wurtzite zinc oxide (#186), nitrogen-silver pair (N_O–Ag_Zn), charge +2, spin 1, about Cs symmetry, nucleus: Zn with 3 O at 1.91 to 1.93 Å and 1 N at 2.05 Å, 2.05 Å from the atom with the most spin by HSE06 → ⁶⁷Zn quadrupolar coupling constant CQ 35.3 MHz, nuclear quadrupole coupling asymmetry η 0.03, atomic spin population (Voronoi partitioning) 0.048 electrons, local s-channel spin population (PAW-sphere projection) 0.004 electrons, local p-channel spin population (PAW-sphere projection) 0.022 electrons, d-orbital spin population in the atom's PAW sphere 0.022 electrons